First-principles data

| formula | system | functional | remark | energy change on moving the solute from a substitutional site in bulk CoSi2 to the most stable segregation site [eV] |
|---|---|---|---|---|
| substitutional Ru on the Si sublattice at the Σ9 (221)[1-10] symmetric tilt boundary of CaF2-type CoSi2 | one solute atom per 1.27 nm² | RPBE | not checked against measurements; the solute relaxes over 1 Å off that site | -1.26 |